Calculated properties

1. Si(100)-(2×1), with one H on each dimer atom, then modified (added HCl: 1.7 per nm²), recoil ejection of Cl from the surface, kick along the outward normal to the Cl atom, which has 1 Cl-Si bond to the surface and is outermost, 1.18 nm² cell at 0 K: r²SCAN d(Cl–Si) for the bond to the surface before the kick 2.08 angstrom, Bader partial charge on the recoil chlorine atom before it is kicked -0.75 e